Computed values

GaTeI (Pnnm)
functional: r²SCAN, of the electrons alone
double refraction: 0.387
n: 2.585

RbSbS2 (C2/c)
functional: r²SCAN, of the electrons alone, at long wavelengths
double refraction: 0.750